Ag$_2$Au$_7$Ge$_2$ in Immm | r2SCAN | minimum gold–germanium bond distance d$_{min}$ 2.67 angstrom | minimum silver–gold bond distance d$_{min}$ 2.85 angstrom
RbCO$_3$ in C2/c | r2SCAN | minimum carbon–oxygen bond distance d$_{min}$ 1.24 angstrom | minimum rubidium–oxygen bond distance d$_{min}$ 2.85 angstrom
Co2NaF5 in Cmcm | r2SCAN+U | minimum cobalt–fluorine bond distance d$_{min}$ 2.00 angstrom | minimum sodium–fluorine bond distance d$_{min}$ 2.22 angstrom
LiTl$_2$CuCl$_4$ in Fddd | r2SCAN+rVV10 | minimum lithium–chlorine bond distance d$_{min}$ 2.28 angstrom | minimum copper–chlorine bond distance d$_{min}$ 2.32 angstrom | minimum thallium–chlorine bond distance d$_{min}$ 3.28 angstrom
LiAg$_2$PuO$_4$ in P2/m | r2SCAN | minimum plutonium–oxygen bond distance d$_{min}$ 1.97 angstrom | minimum lithium–oxygen bond distance d$_{min}$ 2.03 angstrom | minimum silver–oxygen bond distance d$_{min}$ 2.06 angstrom
BaRhS2 in Cmcm | r2SCAN+rVV10 | minimum rhodium–sulfur bond distance d$_{min}$ 2.34 angstrom | minimum barium–sulfur bond distance d$_{min}$ 3.13 angstrom
Sc11Ga4Al9 in Cmmm | r2SCAN | minimum scandium–gallium bond distance d$_{min}$ 2.73 angstrom | minimum gallium–aluminum bond distance d$_{min}$ 2.74 angstrom | minimum scandium–aluminum bond distance d$_{min}$ 2.93 angstrom
CeSbN in P4/nmm | r2SCAN | minimum cerium–nitrogen bond distance d$_{min}$ 2.30 angstrom | nearest-neighbour Sb–Sb distance 3.05 angstrom
C6H10HgO2 in P21/c | r2SCAN+rVV10 | minimum hydrogen–carbon bond distance d$_{min}$ 1.09 angstrom | minimum carbon–oxygen bond distance d$_{min}$ 1.23 angstrom | minimum mercury–carbon bond distance d$_{min}$ 2.14 angstrom
Sr$_2$PdGa$_3$Al$_4$ in P$\bar{4}$m2 | r2SCAN | minimum gallium–aluminum bond distance d$_{min}$ 2.55 angstrom | minimum palladium–aluminum bond distance d$_{min}$ 2.55 angstrom | minimum strontium–gallium bond distance d$_{min}$ 3.32 angstrom
WCrB in Pnma | r2SCAN | minimum chromium–boron bond distance d$_{min}$ 2.16 angstrom | minimum tungsten–boron bond distance d$_{min}$ 2.32 angstrom
Ac2Ir5B4 in Fmmm | r2SCAN | minimum iridium–boron bond distance d$_{min}$ 2.17 angstrom | minimum actinium–boron bond distance d$_{min}$ 3.10 angstrom
TlAuPSe$_2$S in C2/m | r2SCAN+rVV10 | minimum phosphorus–sulfur bond distance d$_{min}$ 1.99 angstrom | minimum phosphorus–selenium bond distance d$_{min}$ 2.22 angstrom | minimum gold–selenium bond distance d$_{min}$ 2.42 angstrom | minimum thallium–sulfur bond distance d$_{min}$ 3.13 angstrom
C$_{18}$H$_{12}$N$_6$O$_4$Zn in C2 | r2SCAN+rVV10 | minimum carbon–hydrogen bond distance d$_{min}$ 1.08 angstrom | minimum carbon–oxygen bond distance d$_{min}$ 1.24 angstrom | minimum carbon–nitrogen bond distance d$_{min}$ 1.31 angstrom | nearest-neighbour C–C distance 1.38 angstrom | minimum zinc–oxygen bond distance d$_{min}$ 1.92 angstrom
NaTl2MnBr5 in Cmc21 | r2SCAN+U+rVV10 | minimum manganese–bromine bond distance d$_{min}$ 2.70 angstrom | minimum sodium–bromine bond distance d$_{min}$ 2.72 angstrom | minimum thallium–bromine bond distance d$_{min}$ 3.19 angstrom
GeSi$_2$H in P$\bar{3}$m1 | r2SCAN+rVV10 | minimum silicon–hydrogen bond distance d$_{min}$ 1.49 angstrom | nearest-neighbour Si–Si distance 2.36 angstrom | minimum germanium–silicon bond distance d$_{min}$ 2.40 angstrom